Computed values

compound; symmetry; method; surface energy [J/m²]
Pb2ThHfS6(010) slab; #14; r²SCAN; 0.6